Relaxed structures from a DFT study of interstitial H near the interface of orthorhombic HfO2(100) on amorphous SiO2

They can include metastable forms and reference structures, such as a clean host or a free molecule. Learned potentials proposed many of the starting structures, and made any amorphous part.

A periodic cell (HHf50O174Si37, charge -1), relaxed in r2SCAN:
262
Lattice="11.2608 0 0 0.0512 11.2991 0 0 0 25.829" pbc="T T T"
O 9.634 8.019 0.017
O 11.156 10.262 0.027
O 6.705 1.106 0.118
O 2.856 6.041 0.189
O 4.92 7.673 0.226
O 9.265 1.931 0.285
O 0.322 6.79 0.345
O 7.225 8.863 0.27
O 4.852 4.168 0.42
O 2.445 10.947 0.366
Hf 2.409 1.869 0.927
Hf 9.069 4.144 0.931
Hf 1.075 4.973 0.933
Hf 3.536 9.318 1.078
Hf 11.249 8.614 1.183
Hf 6.802 10.718 1.232
Hf 5.877 2.812 1.34
Hf 4.615 5.901 1.285
Hf 10.423 0.64 1.421
Hf 8.197 7.406 1.403
O 8.751 10.72 1.734
O 4.227 1.609 1.774
O 10.859 3.698 1.822
O 6.555 6.199 1.863
O 1.845 8.446 1.896
O 0.95 1.108 2.438
O 7.675 3.338 2.403
O 2.019 3.418 2.419
O 5.329 10.069 2.388
O 8.863 5.606 2.559
O 4.148 7.903 2.638
O 9.901 7.919 2.554
O 6.47 1.033 2.704
O 3.243 5.586 2.679
O 10.991 10.216 2.664
O 0.731 6.108 2.947
O 5.299 3.987 3.035
O 7.486 8.629 3.002
O 3.022 10.686 3.009
O 9.765 1.633 3.107
Hf 4.602 0.526 3.588
Hf 0.268 2.855 3.595
Hf 7.035 5.108 3.63
Hf 2.417 7.31 3.608
Hf 9.24 9.674 3.704
Hf 7.919 1.824 4.001
Hf 3.422 4.067 4.01
Hf 10.272 6.29 4.003
Hf 5.633 8.569 3.95
Hf 1.264 10.851 3.963
O 3.475 1.964 4.444
O 10.293 4.225 4.501
O 5.795 6.503 4.464
O 1.238 8.757 4.492
O 8.058 11.064 4.513
O 0.503 1.296 5
O 7.267 3.567 5.039
O 9.524 8.088 5.041
O 5.039 10.326 5.005
O 2.729 5.814 5.114
O 1.666 3.544 5.2
O 8.432 5.815 5.185
O 3.917 8.059 5.226
O 10.668 10.35 5.238
O 6.142 1.303 5.286
O 9.114 2.023 5.748
O 4.646 4.249 5.716
O 0.162 6.512 5.721
O 6.908 8.794 5.681
O 2.447 11.046 5.707
Hf 0.066 8.608 6.249
Hf 2.29 1.8 6.256
Hf 9.064 4.08 6.271
Hf 4.549 6.332 6.259
Hf 6.819 10.863 6.26
Hf 10.315 0.635 6.59
Hf 5.831 2.872 6.643
Hf 1.354 5.116 6.643
Hf 8.081 7.402 6.576
Hf 3.634 9.645 6.593
O 10.891 3.947 7.145
O 6.396 6.193 7.086
O 1.907 8.518 7.114
O 8.632 10.778 7.147
O 4.108 1.723 7.166
O 0.826 1.127 7.56
O 9.862 7.924 7.62
O 5.394 10.2 7.633
O 7.608 3.421 7.689
O 3.145 5.635 7.673
O 8.746 5.66 7.805
O 4.262 7.938 7.815
O 10.987 10.171 7.791
O 6.5 1.148 7.928
O 1.982 3.37 7.897
O 0.759 6.223 8.334
O 7.495 8.514 8.32
O 9.735 1.726 8.411
O 5.232 3.925 8.407
O 3.065 10.768 8.355
Hf 4.724 0.637 8.931
Hf 0.18 2.87 8.921
Hf 6.919 5.191 8.884
Hf 2.495 7.398 8.852
Hf 9.186 9.695 8.854
Hf 1.216 10.774 9.12
Hf 10.165 6.391 9.165
Hf 7.898 1.91 9.323
Hf 3.407 4.019 9.325
Hf 5.673 8.663 9.267
O 5.658 6.562 9.644
O 1.186 8.714 9.622
O 10.26 4.313 9.804
O 8.218 11.198 9.926
O 3.511 1.943 9.957
O 0.635 1.215 10.057
O 2.701 5.807 10.225
O 9.554 8.132 10.206
O 5.109 10.421 10.231
O 10.658 10.338 10.332
O 7.264 3.688 10.366
O 8.369 5.941 10.363
O 3.854 8.16 10.474
O 6.142 1.435 10.571
O 1.589 3.519 10.59
O 6.957 8.904 10.931
O 4.622 4.286 11.019
O 11.252 6.526 10.998
O 9.088 2.174 11.14
O 2.226 10.797 11.077
Hf 4.422 6.378 11.402
Hf 0.127 8.628 11.417
Hf 2.156 1.537 11.48
Hf 8.99 4.245 11.477
Hf 6.698 10.909 11.632
Hf 9.934 0.382 11.668
Hf 1.216 5.236 11.836
Hf 8.204 7.521 11.819
Hf 5.866 3.022 12.07
O 6.344 6.342 12.099
O 1.831 8.198 12.245
Hf 3.346 9.481 12.265
O 0.282 1.451 12.548
O 10.801 3.954 12.487
O 8.421 11.001 12.562
O 3.01 5.761 12.797
O 3.466 0.934 12.899
O 9.88 8.117 12.85
O 10.947 10.256 12.92
O 8.728 5.766 12.951
O 6.076 1.24 13.078
O 4.588 7.724 13.1
O 5.191 10.321 13.05
O 1.874 3.233 13.233
O 7.419 3.775 13.162
Si 0.255 2.824 13.392
O 4.503 3.36 13.536
Si 6.064 7.196 13.521
O 7.265 8.226 13.512
Si 4.787 0.478 13.745
O 0.805 5.822 13.749
Si 10.333 9.193 14.011
Si 7.758 5.114 14.117
O 2.739 9.826 14.133
Si 2.289 6.074 14.297
Si 3.138 3.447 14.362
O 6.401 5.961 14.55
O 10.933 2.568 14.811
O 0.372 8.635 14.768
O 2.883 4.829 15.145
O 2.603 7.394 15.144
Si 1.929 8.875 15.145
O 9.217 9.453 15.143
O 4.759 0.646 15.367
O 2.829 2.27 15.428
O 8.598 4.926 15.447
O 0.306 0.204 15.947
Si 10.986 1.709 16.194
Si 4.072 1.785 16.343
O 9.627 7.174 16.415
O 4.977 3.14 16.496
O 9.43 1.497 16.582
Si 9.278 8.746 16.629
Si 9.453 5.558 16.71
O 1.856 9.488 16.651
O 10.662 4.571 16.944
Si 0.593 10.394 17.124
O 7.424 3.042 17.221
O 0.584 2.482 17.278
O 7.846 8.974 17.422
O 10.498 9.515 17.401
Si 5.992 3.576 17.687
Si 8.616 2.14 17.82
O 3.685 1.328 17.854
O 6.056 5.151 18.084
O 8.602 5.558 18.075
Si 11.153 3.564 18.381
O 0.961 11.188 18.484
O 7.902 0.911 18.616
O 9.597 3.003 18.738
Si 7.119 8.852 18.894
O 5.52 2.763 19.005
O 0.388 5.018 19.037
Si 7.311 5.77 18.954
O 5.508 9.101 19.187
Si 4.252 1.82 19.316
O 7.247 7.322 19.348
H 0.54 2.818 19.524
O 1.574 7.141 19.796
Si 8.399 0.099 19.91
O 7.884 9.884 19.88
O 9.989 0.09 19.959
Si 0.32 11.009 19.953
O 4.754 0.537 20.14
Si 1.129 5.653 20.261
O 0.482 9.451 20.289
O 3.297 2.598 20.384
O 7.423 4.999 20.364
O 3.126 9.09 20.52
Si 4.738 8.909 20.622
Si 1.646 8.444 20.717
O 2.489 4.988 20.81
O 0.998 0.561 21.101
O 5.006 4.41 21.141
O 7.904 0.872 21.229
O 5.085 7.492 21.338
Si 3.503 3.9 21.356
Si 6.517 4.625 21.631
O 0.167 5.769 21.579
Si 4.722 0.215 21.732
O 5.247 9.979 21.74
O 7.175 3.293 22.247
O 1.236 8.065 22.252
O 3.271 0.399 22.363
Si 7.221 1.7 22.394
Si 1.705 0.698 22.52
O 5.715 1.155 22.589
O 6.451 5.791 22.763
Si 0.489 6.73 22.827
Si 5.419 7.035 22.855
O 3.369 3.718 22.98
O 1.419 2.162 23.149
O 1.218 10.921 23.631
O 8.108 1.445 23.739
O 4.062 6.692 23.654
O 10.378 6.857 23.677
O 6.157 8.209 23.729
O 1.589 6.184 23.877
Si 2.54 2.89 24.098
Si 2.795 6.96 24.652
O 3.351 1.791 24.947
Si 7.904 1.952 25.23
Si 10.142 6.474 25.243
O 2.622 8.491 25.156
Si 5.856 8.693 25.218
Si 1.14 11.1 25.213
O 1.882 3.604 25.466
O 10.628 4.813 25.483
O 7.41 3.45 25.599
O 5.187 10.123 25.597
O 0.588 1.269 25.747
O 8.594 5.922 25.786

A periodic cell (HHf50O174Si37, charge -1), relaxed in r2SCAN:
262
Lattice="11.2608 0 0 0.0512 11.2991 0 0 0 25.829" pbc="T T T"
O 11.137 10.235 0.025
O 6.683 1.091 0.13
O 2.874 6.018 0.125
O 4.93 7.657 0.226
O 9.251 1.891 0.267
O 0.347 6.76 0.289
O 7.241 8.854 0.294
O 4.856 4.15 0.406
O 2.428 10.914 0.361
Hf 2.396 1.837 0.942
Hf 9.071 4.103 0.922
Hf 1.094 4.955 0.934
Hf 3.535 9.291 1.057
Hf 11.244 8.572 1.157
Hf 6.793 10.705 1.242
Hf 5.87 2.792 1.331
Hf 4.607 5.879 1.271
Hf 10.41 0.616 1.422
Hf 8.202 7.367 1.379
O 8.742 10.707 1.743
O 4.217 1.597 1.785
O 10.863 3.673 1.819
O 6.553 6.177 1.846
O 1.844 8.416 1.868
O 0.935 1.085 2.443
O 7.662 3.318 2.395
O 2.011 3.387 2.428
O 5.316 10.049 2.386
O 9.891 7.897 2.525
O 3.195 5.562 2.632
O 8.859 5.578 2.552
O 4.141 7.878 2.635
O 6.456 1.016 2.712
O 10.987 10.186 2.655
O 0.711 6.103 2.927
O 5.282 3.993 3.021
O 7.484 8.596 2.999
O 3.008 10.674 3.009
O 9.754 1.619 3.104
Hf 4.585 0.51 3.592
Hf 0.255 2.839 3.597
Hf 7.027 5.095 3.62
Hf 2.407 7.297 3.596
Hf 9.229 9.655 3.692
Hf 5.63 8.553 3.945
Hf 7.909 1.808 4.002
Hf 3.413 4.057 3.998
Hf 10.259 6.275 3.996
Hf 1.25 10.835 3.962
O 3.472 1.96 4.448
O 10.286 4.215 4.499
O 5.786 6.487 4.457
O 1.234 8.742 4.482
O 8.052 11.047 4.509
O 0.493 1.285 5.006
O 7.257 3.556 5.032
O 9.522 8.071 5.027
O 5.034 10.312 5.003
O 2.726 5.803 5.094
O 1.658 3.536 5.201
O 8.422 5.805 5.182
O 3.913 8.048 5.23
O 10.662 10.337 5.236
O 6.138 1.293 5.293
O 9.108 2.015 5.747
O 4.636 4.243 5.712
O 0.159 6.502 5.712
O 6.902 8.784 5.677
O 2.44 11.039 5.707
Hf 0.06 8.598 6.245
Hf 2.282 1.794 6.258
Hf 9.054 4.071 6.27
Hf 4.541 6.322 6.257
Hf 6.81 10.852 6.26
Hf 10.31 0.627 6.591
Hf 5.821 2.867 6.643
Hf 1.347 5.111 6.641
Hf 8.073 7.395 6.572
Hf 3.626 9.637 6.594
O 10.883 3.947 7.143
O 6.384 6.195 7.089
O 1.899 8.511 7.113
O 8.627 10.776 7.141
O 4.098 1.722 7.165
O 0.82 1.127 7.571
O 9.852 7.924 7.611
O 5.383 10.198 7.629
O 7.596 3.421 7.688
O 3.134 5.637 7.669
O 8.735 5.658 7.803
O 4.252 7.938 7.83
O 10.985 10.168 7.792
O 6.487 1.15 7.934
O 1.973 3.372 7.901
O 0.752 6.228 8.333
O 7.485 8.514 8.32
O 9.725 1.727 8.409
O 5.222 3.926 8.41
O 3.055 10.766 8.36
Hf 4.712 0.639 8.934
Hf 0.171 2.872 8.923
Hf 6.906 5.193 8.887
Hf 2.488 7.398 8.859
Hf 9.172 9.701 8.853
Hf 1.207 10.781 9.129
Hf 10.155 6.395 9.159
Hf 7.886 1.913 9.326
Hf 3.399 4.021 9.335
Hf 5.665 8.665 9.274
O 1.188 8.723 9.631
O 5.654 6.564 9.662
O 10.25 4.322 9.789
O 8.198 11.202 9.912
O 3.494 1.944 9.956
O 0.611 1.218 10.081
O 2.701 5.814 10.234
O 9.544 8.136 10.201
O 5.119 10.43 10.221
O 10.644 10.344 10.326
O 7.255 3.697 10.375
O 8.358 5.95 10.36
O 3.853 8.166 10.509
O 6.135 1.448 10.591
O 1.581 3.53 10.591
O 6.947 8.909 10.942
O 4.612 4.285 11.033
O 11.238 6.534 10.997
O 9.092 2.189 11.127
O 2.225 10.805 11.1
Hf 4.42 6.381 11.427
Hf 0.107 8.635 11.413
Hf 2.148 1.552 11.494
Hf 8.991 4.257 11.466
Hf 6.685 10.922 11.639
Hf 9.95 0.41 11.659
Hf 1.212 5.256 11.845
Hf 8.189 7.527 11.817
Hf 5.876 3.039 12.1
O 6.339 6.324 12.129
O 1.798 8.198 12.268
Hf 3.311 9.475 12.303
O 10.805 3.977 12.463
O 8.425 11.029 12.539
O 0.28 1.479 12.582
O 2.985 5.806 12.818
O 9.851 8.159 12.848
O 3.458 0.984 12.913
O 8.748 5.779 12.943
O 10.958 10.281 12.899
O 5.155 10.337 13.048
O 6.061 1.252 13.102
O 1.872 3.282 13.238
O 7.457 3.775 13.187
O 4.592 7.708 13.156
Si 0.252 2.868 13.401
O 7.262 8.227 13.519
O 4.517 3.423 13.553
Si 6.075 7.18 13.554
Si 4.765 0.492 13.76
O 0.777 5.845 13.76
Si 10.291 9.258 13.991
Si 7.818 5.114 14.131
O 2.683 9.844 14.162
Si 2.253 6.125 14.32
Si 3.144 3.5 14.368
O 6.47 5.96 14.59
O 10.888 2.688 14.815
O 0.291 8.69 14.804
O 9.148 9.602 15.072
O 2.873 4.88 15.157
O 2.509 7.443 15.2
Si 1.845 8.937 15.198
O 4.706 0.624 15.381
O 2.833 2.309 15.409
O 8.733 4.963 15.436
O 0.273 0.356 15.934
Si 10.967 1.858 16.227
Si 4.037 1.782 16.353
O 9.402 7.352 16.417
O 4.996 3.082 16.534
Si 9.129 8.951 16.578
Si 9.408 5.756 16.698
O 1.731 9.607 16.688
O 9.517 1.786 16.813
O 10.863 5.128 17.017
O 0.716 2.754 17.137
Si 0.462 10.543 17.12
O 7.469 2.927 17.225
O 7.7 9.192 17.34
O 10.373 9.652 17.358
Si 6.051 3.422 17.736
O 3.549 1.335 17.844
Si 11.242 3.888 18.035
O 8.604 5.47 18.05
Si 8.663 2.296 18.232
O 6.062 4.991 18.192
O 0.625 0.127 18.471
O 8.413 0.667 18.629
O 9.992 3.216 18.767
Si 7.076 8.877 18.827
Si 7.309 5.724 18.944
O 5.498 2.573 19.005
O 7.191 7.307 19.052
O 1.01 4.421 19.156
O 5.494 9.122 19.21
Si 4.149 1.772 19.315
H 7.947 2.754 19.483
O 1.522 6.947 19.67
O 0.798 9.403 19.914
O 7.925 9.728 19.904
Si 0.373 10.942 19.982
Si 8.59 11.205 20.01
O 4.503 0.436 20.135
Si 1.358 5.465 20.296
O 3.276 2.649 20.399
O 7.511 5.202 20.454
O 10.122 11.029 20.459
Si 1.684 8.272 20.577
O 3.217 8.773 20.615
Si 4.829 8.833 20.674
O 2.779 5.132 20.971
O 1.165 0.485 21.065
O 7.874 0.714 21.234
O 5.19 4.237 21.18
Si 3.658 3.875 21.42
O 5.35 7.452 21.353
O 0.286 5.537 21.531
Si 4.701 0.192 21.726
Si 6.672 4.593 21.674
O 5.268 9.967 21.761
O 1.025 7.989 22.044
O 7.402 3.258 22.201
Si 7.257 1.663 22.334
O 5.692 1.25 22.443
O 3.314 0.326 22.503
Si 1.749 0.653 22.541
Si 0.469 6.617 22.732
O 6.501 5.686 22.874
Si 5.531 6.982 22.89
O 3.463 3.669 23.032
O 1.473 2.136 23.138
O 4.112 6.715 23.613
O 10.37 6.704 23.607
O 1.177 10.901 23.628
O 8.047 1.359 23.736
O 1.631 6.226 23.779
O 6.251 8.159 23.769
Si 2.584 2.851 24.116
Si 2.829 6.957 24.601
O 3.367 1.75 24.983
O 2.649 8.481 25.122
Si 7.884 1.914 25.213
Si 10.155 6.414 25.204
Si 5.883 8.673 25.231
Si 1.119 11.076 25.213
O 1.898 3.575 25.47
O 10.645 4.767 25.485
O 7.408 3.419 25.581
O 5.202 10.101 25.59
O 0.578 1.246 25.749
O 8.606 5.874 25.773
O 9.647 7.963 25.794

A periodic cell (HHf50O174Si37, charge -1), relaxed in r2SCAN:
262
Lattice="11.2608 0 0 0.0512 11.2991 0 0 0 25.829" pbc="T T T"
O 9.65 7.985 0.008
O 6.704 1.107 0.146
O 2.856 6.033 0.072
O 11.187 10.22 0.093
O 4.966 7.672 0.227
O 9.269 1.93 0.327
O 0.361 6.784 0.265
O 7.257 8.871 0.279
O 4.84 4.15 0.428
O 2.481 10.961 0.455
Hf 2.409 1.869 0.944
Hf 9.072 4.14 0.944
Hf 1.089 4.975 0.914
Hf 3.574 9.315 1.087
Hf 4.595 5.903 1.24
Hf 11.255 8.555 1.208
Hf 6.805 10.714 1.246
Hf 10.427 0.616 1.441
Hf 5.874 2.805 1.353
Hf 8.189 7.385 1.391
O 4.223 1.608 1.799
O 10.867 3.719 1.837
O 8.753 10.717 1.756
O 6.54 6.173 1.857
O 1.87 8.437 1.88
O 7.669 3.333 2.417
O 2.016 3.409 2.428
O 5.323 10.069 2.393
O 0.944 1.101 2.465
O 3.2 5.58 2.618
O 8.852 5.598 2.567
O 4.162 7.885 2.641
O 9.874 7.908 2.554
O 6.468 1.028 2.721
O 10.991 10.194 2.691
O 0.708 6.153 2.926
O 7.475 8.619 3.002
O 9.766 1.634 3.121
O 5.288 3.982 3.05
O 3.026 10.676 3.064
Hf 4.596 0.53 3.608
Hf 0.261 2.853 3.601
Hf 7.021 5.106 3.631
Hf 2.418 7.315 3.599
Hf 9.231 9.668 3.709
Hf 7.917 1.823 4.009
Hf 3.415 4.072 3.994
Hf 10.26 6.289 4.008
Hf 5.633 8.569 3.958
Hf 1.258 10.85 3.981
O 3.471 1.974 4.459
O 10.291 4.228 4.511
O 5.79 6.502 4.473
O 1.239 8.751 4.497
O 8.056 11.063 4.523
O 0.497 1.3 5.023
O 7.262 3.567 5.049
O 9.524 8.082 5.045
O 5.043 10.325 5.018
O 2.733 5.814 5.091
O 1.66 3.55 5.203
O 8.424 5.815 5.194
O 3.915 8.061 5.236
O 6.138 1.305 5.299
O 10.664 10.347 5.254
O 4.636 4.252 5.722
O 0.162 6.511 5.723
O 6.911 8.795 5.687
O 2.439 11.051 5.734
O 9.111 2.025 5.761
Hf 2.285 1.808 6.265
Hf 9.059 4.081 6.277
Hf 4.546 6.331 6.26
Hf 0.066 8.607 6.254
Hf 6.817 10.865 6.268
Hf 10.316 0.637 6.599
Hf 5.824 2.878 6.647
Hf 1.35 5.119 6.642
Hf 8.078 7.403 6.581
Hf 3.631 9.647 6.6
O 6.388 6.2 7.099
O 1.905 8.518 7.123
O 4.104 1.729 7.175
O 10.889 3.953 7.153
O 8.631 10.783 7.155
O 0.825 1.135 7.582
O 9.858 7.929 7.623
O 5.39 10.204 7.637
O 7.602 3.427 7.7
O 3.136 5.644 7.67
O 8.74 5.664 7.813
O 4.259 7.943 7.832
O 10.991 10.174 7.8
O 6.495 1.155 7.938
O 1.98 3.377 7.904
O 0.756 6.231 8.341
O 7.491 8.518 8.33
O 9.731 1.731 8.422
O 5.228 3.933 8.417
O 3.064 10.767 8.373
Hf 4.72 0.641 8.936
Hf 0.178 2.874 8.928
Hf 6.914 5.196 8.891
Hf 2.492 7.404 8.86
Hf 9.181 9.703 8.858
Hf 1.213 10.782 9.132
Hf 10.161 6.398 9.165
Hf 7.893 1.917 9.329
Hf 3.404 4.023 9.332
Hf 5.67 8.668 9.276
O 1.19 8.723 9.637
O 5.661 6.567 9.667
O 10.255 4.322 9.802
O 8.209 11.206 9.926
O 3.503 1.947 9.962
O 0.622 1.218 10.084
O 2.706 5.814 10.232
O 9.547 8.138 10.209
O 5.126 10.43 10.227
O 10.651 10.344 10.331
O 7.26 3.698 10.384
O 8.365 5.949 10.373
O 3.856 8.165 10.503
O 6.14 1.448 10.59
O 1.584 3.53 10.593
O 6.952 8.908 10.949
O 4.615 4.282 11.036
O 11.238 6.534 11.004
O 9.094 2.192 11.139
O 2.235 10.804 11.104
Hf 4.427 6.379 11.419
Hf 0.111 8.635 11.42
Hf 2.16 1.546 11.491
Hf 8.998 4.256 11.476
Hf 6.695 10.92 11.64
Hf 9.949 0.406 11.661
Hf 1.22 5.256 11.835
Hf 8.192 7.527 11.823
Hf 5.88 3.035 12.088
O 6.343 6.319 12.133
O 1.806 8.186 12.261
Hf 3.32 9.465 12.298
O 10.814 3.972 12.473
O 0.288 1.471 12.578
O 8.428 11.03 12.551
O 2.998 5.788 12.81
O 9.851 8.154 12.85
O 3.466 0.989 12.924
O 10.954 10.277 12.902
O 8.749 5.774 12.968
O 5.162 10.335 13.048
O 6.073 1.249 13.099
O 4.591 7.71 13.141
O 1.9 3.263 13.231
O 7.45 3.77 13.191
Si 0.28 2.862 13.387
O 7.258 8.226 13.524
O 4.539 3.414 13.564
Si 6.07 7.182 13.551
Si 4.777 0.489 13.755
O 0.789 5.825 13.755
Si 10.291 9.251 13.998
Si 7.793 5.111 14.131
O 2.688 9.833 14.149
Si 2.267 6.107 14.307
Si 3.161 3.492 14.364
O 6.45 5.962 14.592
O 10.979 2.673 14.828
O 0.298 8.667 14.788
O 9.13 9.586 15.066
O 2.884 4.868 15.154
O 2.533 7.425 15.171
Si 1.857 8.911 15.178
O 4.738 0.628 15.38
O 2.867 2.326 15.444
O 8.662 4.92 15.469
O 0.362 0.258 15.848
Si 11.073 1.741 16.165
Si 4.087 1.785 16.358
O 9.378 7.334 16.37
O 5.084 3.07 16.532
O 9.526 1.579 16.588
Si 9.121 8.934 16.576
Si 9.37 5.753 16.692
O 1.772 9.527 16.68
O 10.805 5.072 16.996
Si 0.515 10.472 17.124
O 0.626 2.698 17.19
O 10.379 9.633 17.306
O 7.495 2.941 17.426
O 7.701 9.164 17.382
Si 6.037 3.484 17.781
O 3.625 1.363 17.857
Si 8.789 2.123 17.912
Si 11.131 3.85 18.04
O 6.072 5.072 18.134
O 8.599 5.53 18.077
O 0.62 0.213 18.325
O 9.786 3.165 18.647
O 8.347 0.85 18.767
Si 6.972 8.895 18.844
Si 7.301 5.778 18.967
O 5.503 2.674 19.071
O 5.349 8.963 19.129
O 0.777 4.378 19.241
O 7.263 7.356 19.2
Si 4.167 1.806 19.346
O 1.278 6.957 19.579
O 0.869 9.561 19.595
O 7.559 9.957 19.898
Si 0.267 11.185 19.928
O 4.583 0.485 20.144
H 11.012 1.316 20.109
Si 8.604 11.186 20.05
O 10.027 10.525 20.244
Si 1.219 5.509 20.279
O 3.226 2.663 20.37
O 7.437 5.071 20.407
Si 1.482 8.366 20.393
O 3.09 8.575 20.571
Si 4.678 8.712 20.609
O 2.695 5.166 20.837
O 1.28 0.031 21.202
O 8.201 0.828 21.307
O 5.087 4.262 21.251
O 5.302 7.384 21.325
Si 3.534 3.919 21.387
O 0.235 5.58 21.578
Si 4.735 0.129 21.72
Si 6.597 4.57 21.687
O 5.103 9.858 21.687
O 0.749 8.128 21.856
O 7.314 3.227 22.204
O 5.877 1.015 22.442
Si 7.361 1.628 22.376
O 3.421 0.45 22.558
Si 1.813 0.514 22.592
Si 0.382 6.776 22.674
O 6.514 5.7 22.857
Si 5.524 6.988 22.874
O 3.252 3.722 22.983
O 1.414 2 23.15
O 4.13 6.715 23.636
O 10.319 6.772 23.615
O 1.609 6.49 23.682
O 6.243 8.184 23.74
O 1.346 10.779 23.745
O 8.137 1.409 23.792
Si 2.478 2.826 24.085
Si 2.83 7.03 24.582
O 3.351 1.812 24.982
Si 10.141 6.451 25.205
O 2.717 8.539 25.158
Si 5.897 8.692 25.213
Si 7.912 1.944 25.262
Si 1.181 11.05 25.291
O 1.816 3.581 25.44
O 10.627 4.803 25.486
O 7.412 3.443 25.613
O 5.226 10.121 25.594
O 0.595 1.226 25.772
O 8.591 5.905 25.781
